Computed values

DFT (PBE) gives rhombohedral AuInSSe (#160) (at 6 GPa) a density of states within about 0.2 eV of the Fermi level of 0.438 states/eV per atom and a mean Fermi velocity of 5.680 10⁵ m/s.

DFT (PBE) gives orthorhombic HfTi2NbN4 (#25) (at 1.5 GPa) a density of states within about 0.2 eV of the Fermi level of 0.399 states/eV per atom.

PBE+D3(BJ) predicts that an isolated sheet of Sb2Te3 (antimony telluride) has a lowest optical phonon at the zone centre (negative if imaginary) of 48.28 cm⁻¹.

PBE+D3 gives rock salt silver chloride a mean electronic relative permittivity of 5.265, a long-wavelength refractive index (mean over directions) of 2.295 and a birefringence (extraordinary less ordinary index) of 0.000. As measured, AgCl (Fm-3m) has an electronic permittivity of 4 (square of refractive index) and a refractive index of 2 (infrared).

DFT (PBEsol) predicts that monoclinic Si4GeC2Sn (#6) has a volume of 16.1 Å³/atom.

DFT (PBEsol) gives tetragonal In2AlN3 (#119) (keeping the Ga2AlN3 lattice) a computed smallest direct gap of 1.032 eV.

DFT (r2SCAN) gives TiNbGe2 (Cmmm) an energy of formation of -0.36 eV/atom.

DFT (PBE) gives monoclinic ordered PtGe0.25Si0.75 (#6) (-2.4% (100) biaxial strain) a longest distance from Pt to its first shell of neighbours of 3.153 Å and a strain normal to the (100) plane of 2.958 %.

SevenNet-l3i5 (machine-learned potential) predicts that rhombohedral TiWCN (#160) has an energy of formation of -0.67 eV/atom.

DFT (PBEsol) gives kyanite (Al2SiO5) (#2) a mean electron mass of 0.40 m_e.

AM05 predicts that layered hexagonal AlN (P63/mmc) (started as P63/mmc) (remark: doubtful: it includes the strain energy of another functional's geometry) has an energy relative to the wurtzite structure of 88.85 meV/atom.

DFT (PBE) predicts that cubic CaZrO3 (Pm-3m) (at 1.5 GPa) has a mean electron mass of 0.52 m_e.

DFT (PBEsol) gives monoclinic NiAl3 (nickel trialuminide) (#12) a lattice constant a of 8.859 Å, a lattice constant b of 2.797 Å, a lattice constant c of 4.600 Å, a density of 4.164 g/cm³, a mean distance to the nearest neighbour of 2.564 Å and a β of the conventional cell of 102.2 °. In the lab, NiAl3 (ε, Pnma) shows a density of 3.95 g/cm³.

PW91 gives orthorhombic Cu6GaPb (#25) (ε = -3% along [100], all other strain components zero) a computed band gap of 0.00 eV.

PBE0@PBE predicts that wurtzite aluminum phosphide (at 1 GPa) has a computed smallest direct gap of 3.926 eV. Measurements on AlP (F-43m) at ambient pressure find a smallest direct gap of 3.62 eV.

PW91 predicts that ZnSiO3 (C2/m) (-0.75% uniaxial strain along [010]) (remark: doubtful) has a hole mass (harmonic mean over directions) of 2.117 m_e.